At the r²SCAN level, Dy<sub>2</sub>Ru<sub>3</sub>Ge<sub>5</sub> (Ibam) shows a Re ε<sub>r</sub> at 633 nm wavelength of 10 and an imaginary part of the dielectric function at 633 nm of 16.

According to r²SCAN, ZrIrAs (Imm2) has a Re ε<sub>r</sub> at 633 nm wavelength of 8.6 and an imaginary part of the dielectric function at 633 nm of 17.

According to r²SCAN, HfFeCoSi<sub>2</sub> (I-4m2) has a Re ε<sub>r</sub> at 633 nm wavelength of 1.7 and an imaginary part of the dielectric function at 633 nm of 16.

At the r²SCAN level, Sr2BiZnO5 (Cmc21) shows a Re ε<sub>r</sub> at 633 nm wavelength of 4.6 and an imaginary part of the dielectric function at 633 nm of 1.5.

At the r²SCAN level, Sc<sub>2</sub>SiS (Cmcm) shows a Re ε<sub>r</sub> at 633 nm wavelength of 1.9 and an imaginary part of the dielectric function at 633 nm of 12.

According to r²SCAN, BaPdPtSn (R3m) has a Re ε<sub>r</sub> at 633 nm wavelength of -2.1 and an imaginary part of the dielectric function at 633 nm of 9.1.

According to r²SCAN, Cu2MnGaS4 (I-42m) has a Re ε<sub>r</sub> at 633 nm wavelength of 4.6 and an imaginary part of the dielectric function at 633 nm of 0.56.

According to r²SCAN, U2OsC2 (I4/mmm) has a Re ε<sub>r</sub> at 633 nm wavelength of 0.98 and an imaginary part of the dielectric function at 633 nm of 22.